Computed values

Calculations on a single Co adatom on Cu(111) with Mo in a quarter of its top layer with r2SCAN+rVV10 (remark: not checked against measurements; functionals disagree on its spin; the added element's arrangement is assumed) yield a minimum activation energy for surface diffusion by hopping of 0.069 eV and an Ea for exchange with a surface atom of 0.534 eV.

Calculations on an Y adatom on W(110) with PBEsol (remark: the same calculation in r2SCAN+rVV10 missed its lab check on barriers) yield a minimum activation energy for surface diffusion by hopping of 0.302 eV.

Calculations on a single Co adatom on Al(111) with 0.25 ML Mg substituted into the top layer with PBEsol (remark: not checked against measurements; the adatom is metastable, as it's lower once it enters or rearranges the surface; functionals disagree on its spin; the added element's arrangement is assumed) yield a minimum activation energy for surface diffusion by hopping of 0.952 eV and an Ea for exchange with a surface atom of 0.002 eV.

Calculations on a lone germanium adatom on monolayer MoSe2 with rev-vdW-DF2 (remark: the same calculation in r2SCAN+rVV10 missed its lab check on barriers; the program warned about an electronic state; assumes that the spin changes freely along the path; functionals disagree on its spin) yield a minimum activation energy for surface diffusion by hopping of 0.159 eV.

With r2SCAN+rVV10, we obtain for a Hf adatom on Rh(110) (remark: this method missed its lab check on barriers; the adatom is metastable, as it's lower once it enters or rearranges the surface; the slab's magnetism may be an artefact) a minimum activation energy for surface diffusion by hopping of 0.245 eV, a hopping diffusion barrier E_hop along the next-easiest direction after the easiest of 1.796 eV and an Ea for exchange with a surface atom of 0.343 eV.

Calculations on a Hf adatom on Ir(111) with r2SCAN+rVV10 (remark: this method missed its lab check on barriers) yield a minimum activation energy for surface diffusion by hopping of 0.458 eV.

With r2SCAN+rVV10, we obtain for a lone gold adatom on monolayer WS2 (remark: this method missed its lab check on barriers) a minimum activation energy for surface diffusion by hopping of 0.102 eV.

Calculations on an individual tin atom adsorbed on Si(111) whose outermost atoms are each terminated by one hydrogen atom with rev-vdW-DF2 (remark: the same calculation in r2SCAN+rVV10 missed its lab check on barriers; it has partly or wholly broken a bond of the surface; assumes that the spin changes freely along the path) yield a minimum activation energy for surface diffusion by hopping of 0.904 eV.